At the r2SCAN+SOC level, conduction-band electrons in Al1 Bi1 O3 (No. 160) shows a thermopower S with 1e+18 carriers/cm³ at 900 K of -616 uV/K, a thermopower S with 1e+19 carriers/cm³ at 900 K of -418 uV/K, a thermopower S with 1e+20 carriers/cm³ at 900 K of -226 uV/K and a thermopower S with 1e+21 carriers/cm³ at 900 K of -79 uV/K.
At the r2SCAN+SOC level, hole carriers in La2 Se4 Sr1 (No. 122) shows a thermopower S with 1e+18 carriers/cm³ at 900 K of 719 uV/K, a thermopower S with 1e+19 carriers/cm³ at 900 K of 521 uV/K, a thermopower S with 1e+20 carriers/cm³ at 900 K of 327 uV/K and a thermopower S with 1e+21 carriers/cm³ at 900 K of 152 uV/K.
According to r2SCAN+SOC, conduction-band electrons in Rb1 Se2 Sm1 (No. 166) has a thermopower S with 1e+18 carriers/cm³ at 900 K of -678 uV/K, a thermopower S with 1e+19 carriers/cm³ at 900 K of -480 uV/K, a thermopower S with 1e+20 carriers/cm³ at 900 K of -286 uV/K and a thermopower S with 1e+21 carriers/cm³ at 900 K of -117 uV/K.
At the r2SCAN+SOC level, conduction-band electrons in Ag6 S8 Ta1 V1 (No. 115) (remark: The undoped crystal's own electrons and holes change the coefficient by 10 μV/K or more up to 10¹⁸ per cm³ at 600 K and up to 10¹⁹ at 900 K, and the second set's often at heavier doping and lower temperature too. Those values, of which some even have their sign reversed, hang on the gap, and on giving electrons and holes the same relaxation time. r2SCAN usually makes a gap too narrow. HSE06 gives these bands a gap of 1.84 eV; The electrons are so heavy that they may hop rather than move in bands, which the calculation assumes) shows a thermopower S with 1e+18 carriers/cm³ at 900 K of 469 uV/K, a thermopower S with 1e+19 carriers/cm³ at 900 K of -331 uV/K, a thermopower S with 1e+20 carriers/cm³ at 900 K of -366 uV/K and a thermopower S with 1e+21 carriers/cm³ at 900 K of -164 uV/K.
At the HSE06+SOC level, hole carriers in O3 Sr1 Ti1 (No. 74) shows a thermopower S with 1e+18 carriers/cm³ at 900 K of 847 uV/K, a thermopower S with 1e+19 carriers/cm³ at 900 K of 649 uV/K, a thermopower S with 1e+20 carriers/cm³ at 900 K of 450 uV/K and a thermopower S with 1e+21 carriers/cm³ at 900 K of 253 uV/K.
According to r2SCAN+SOC, conduction-band electrons in F8 In2 Zn3 (No. 12) has a thermopower S with 1e+18 carriers/cm³ at 900 K of -724 uV/K, a thermopower S with 1e+19 carriers/cm³ at 900 K of -526 uV/K, a thermopower S with 1e+20 carriers/cm³ at 900 K of -330 uV/K and a thermopower S with 1e+21 carriers/cm³ at 900 K of -147 uV/K.
According to r2SCAN+SOC, holes in alpha-PtO2 (P-3m1) has a thermopower S with 1e+18 carriers/cm³ at 900 K of 851 uV/K, a thermopower S with 1e+19 carriers/cm³ at 900 K of 656 uV/K, a thermopower S with 1e+20 carriers/cm³ at 900 K of 458 uV/K and a thermopower S with 1e+21 carriers/cm³ at 900 K of 260 uV/K.
According to r2SCAN+SOC, conduction-band electrons in Al3 Ga1 P4 (No. 215) has a thermopower S with 1e+18 carriers/cm³ at 900 K of -661 uV/K, a thermopower S with 1e+19 carriers/cm³ at 900 K of -463 uV/K, a thermopower S with 1e+20 carriers/cm³ at 900 K of -268 uV/K and a thermopower S with 1e+21 carriers/cm³ at 900 K of -107 uV/K.
At the r2SCAN+SOC level, holes in CsAgBr2 (Cmcm) shows a thermopower S with 1e+18 carriers/cm³ at 900 K of 754 uV/K, a thermopower S with 1e+19 carriers/cm³ at 900 K of 555 uV/K, a thermopower S with 1e+20 carriers/cm³ at 900 K of 356 uV/K and a thermopower S with 1e+21 carriers/cm³ at 900 K of 158 uV/K.
At the HSE06+SOC level, hole carriers in Cu2 Hg1 S3 Se1 Si1 (No. 8) shows a thermopower S with 1e+18 carriers/cm³ at 900 K of 759 uV/K, a thermopower S with 1e+19 carriers/cm³ at 900 K of 562 uV/K, a thermopower S with 1e+20 carriers/cm³ at 900 K of 367 uV/K and a thermopower S with 1e+21 carriers/cm³ at 900 K of 190 uV/K.
According to HSE06+SOC, conduction-band electrons in Ca2 Cr1 N3 (No. 2) has a thermopower S with 1e+18 carriers/cm³ at 900 K of -749 uV/K, a thermopower S with 1e+19 carriers/cm³ at 900 K of -551 uV/K, a thermopower S with 1e+20 carriers/cm³ at 900 K of -354 uV/K and a thermopower S with 1e+21 carriers/cm³ at 900 K of -169 uV/K.
According to r2SCAN+SOC, conduction-band electrons in anti-K2NiF4-type K<sub>4</sub>OBr<sub>2</sub> has a thermopower S with 1e+18 carriers/cm³ at 900 K of -527 uV/K, a thermopower S with 1e+19 carriers/cm³ at 900 K of -331 uV/K and a thermopower S with 1e+20 carriers/cm³ at 900 K of -151 uV/K.
At the HSE06+SOC level, hole carriers in Pb3 Sn1 Te4 (No. 221) shows a thermopower S with 1e+18 carriers/cm³ at 900 K of -35 uV/K, a thermopower S with 1e+19 carriers/cm³ at 900 K of -1 uV/K, a thermopower S with 1e+20 carriers/cm³ at 900 K of 169 uV/K and a thermopower S with 1e+21 carriers/cm³ at 900 K of 102 uV/K.
According to r2SCAN+SOC, hole carriers in Ba8 Hf1 O24 Ti7 (No. 107) has a thermopower S with 1e+18 carriers/cm³ at 900 K of 759 uV/K, a thermopower S with 1e+19 carriers/cm³ at 900 K of 561 uV/K, a thermopower S with 1e+20 carriers/cm³ at 900 K of 363 uV/K and a thermopower S with 1e+21 carriers/cm³ at 900 K of 170 uV/K.
According to HSE06+SOC, holes in Ba4SrF10 (I4/m) (remark: The holes are so heavy that they may hop rather than move in bands, which the calculation assumes) has a thermopower S with 1e+18 carriers/cm³ at 900 K of 928 uV/K, a thermopower S with 1e+19 carriers/cm³ at 900 K of 730 uV/K, a thermopower S with 1e+20 carriers/cm³ at 900 K of 531 uV/K and a thermopower S with 1e+21 carriers/cm³ at 900 K of 333 uV/K.
At the HSE06+SOC level, hole carriers in K3 O8 Ta1 (No. 121) (remark: The holes are so heavy that they may hop rather than move in bands, which the calculation assumes) shows a thermopower S with 1e+18 carriers/cm³ at 900 K of 829 uV/K, a thermopower S with 1e+19 carriers/cm³ at 900 K of 630 uV/K, a thermopower S with 1e+20 carriers/cm³ at 900 K of 432 uV/K and a thermopower S with 1e+21 carriers/cm³ at 900 K of 233 uV/K.